Calculated properties

Within r2SCAN, a neutral vacancy on the Mg sublattice (V(Mg)) in double perovskite Ba₂MgUO₆ (Mg-rich regime) is found to have a formation energy before relaxation of 10.05 eV and a ΔM_tot of 2 μ_B. A neutral Sc vacancy in Sc2VIr5B2 (P4/mbm) (Sc-rich) was studied in r2SCAN, where its formation energy before relaxation equals 4.13 eV and its ΔM_tot equals 0.0 μ_B.